{"formula": "Al0.5Sn0.5O1.27N0.32/GaN gate stack", "xc": "r2SCAN", "remark": "a learned potential made the glass", "insulator mass density ρ [g cm⁻³]": 4.72}
{"formula": "Al0.9B0.1O0.91N0.39/GaN gate stack", "xc": "r2SCAN", "remark": "a learned potential made the glass", "insulator mass density ρ [g cm⁻³]": 2.78, "high-frequency dielectric constant of the insulator": 3.01}
{"formula": "Sn0.8Si0.2O2/4H-SiC gate stack", "xc": "r2SCAN", "remark": "a learned potential made the glass", "insulator mass density ρ [g cm⁻³]": 5.01, "high-frequency dielectric constant of the insulator": 3.36}
{"formula": "Y0.6La0.4O1.5/GaN gate stack", "xc": "r2SCAN", "remark": "a learned potential made the glass", "insulator mass density ρ [g cm⁻³]": 5.32, "high-frequency dielectric constant of the insulator": 3.90}